Simulation summary

amorphous InGaZnO4 quenched at 3 K/ps, O atom (bonded to 1 Ga and 2 Zn; 3.65 Å from the defect) at an O vacancy (charge 0; the missing O was bonded to 1 In and 2 Ga; nearest metals Ga at 1.5 Å, Ga at 1.7 Å, In at 2.4 Å, In at 3.2 Å and Ga at 3.6 Å)
functional: LAK on r2SCAN geometries
remark: such values missed their lab check; a learned potential made the glass
¹⁷O quadrupole coupling constant (C_Q): 4.58 MHz

CH3C(C)CHC(C)CH3(ads) → CH3C(C)CHC(C)CH2(ads) + H(ads) on Ru(0001) at an O precoverage of 3.9 nm⁻², in-plane cell area 1.02 nm²
functional: rev-vdW-DF2
remark: the layer rearranges into a higher form than its reference, and a lower one may exist
carbon-hydrogen distance in the activated complex (bond being broken): 1.63 angstrom
TS imaginary mode frequency with a frozen slab (absolute value): 827 cm-1
Q_ads^TS (Bader, net): -0.96 e
zero-point vibrational energy correction to the forward reaction barrier: -0.14 eV

α-cristobalite SiO2(101) terminated by 4.9 non-geminal single silanol groups per nm², reaction O-Hf(NEtMe)3* + H2Se → O-Hf(NEtMe)2(SeH)* + HNEtMe (co-reactant's ligand exchange; following O-H* + Hf(NEtMe)4 → O-Hf(NEtMe)3* + HNEtMe; the grafted Hf is bonded to one O and one OH of the surface), A = 1.63 nm² per surface cell
functional: r2SCAN+rVV10
change in activation energy on including ZPE, with the adsorbed state as the initial state: -0.03 eV
ΔE_ZPE of the TS with respect to the separated reactants: 0.03 eV
zero-point vibrational contribution to ΔE_ads in the pre-reaction state: 0.06 eV

Mo(110) at a terrace loading of 0.9 Cl/nm², etch step *Mo + *Cl → MoCl(g) (the Mo is an adatom, and takes Cl from the terrace), surface area of 1.12 nm² per cell
functional: r2SCAN+rVV10
remark: not checked against measurements; a higher saddle may lie on the way; the open-shell product is less sure
effective barrier including desorption, defined as the largest rise from any state to a later state: 5.54 eV

cubic elemental silicon (Si) (space group Fd-3m, No. 227), sheared along [100] on (001), cell otherwise free to relax
functional: r2SCAN
remark: past the first instability in r2SCAN
energy increase ΔE relative to the unsheared crystal at 24.5% shear strain: 267.4 meV atom⁻¹
energy increase ΔE relative to the unsheared crystal at 25.6% shear strain: 287.8 meV atom⁻¹
energy increase ΔE relative to the unsheared crystal at 28% shear strain: 330.7 meV atom⁻¹
energy increase ΔE relative to the unsheared crystal at 31.5% shear strain: 388.6 meV atom⁻¹

hydroxylated monoclinic HfO2(-111) with terminal and bridging OH densities of 2.3 and 2.3 nm⁻² respectively, band of the Hf-O stretch of OH bonded to Hf (mixed with the motion of the slab's own bonds; one mode per cell) at the reacting site before the step O-H* + HfBr4 → O-HfBr3* + HBr, in-plane cell area of 1.3 nm²
functional: PBEsol
remark: not checked against measurements; less sure, as it couples to atoms that were held
absolute IR intensity A per cell (E-field perpendicular to the surface): 10 km/mol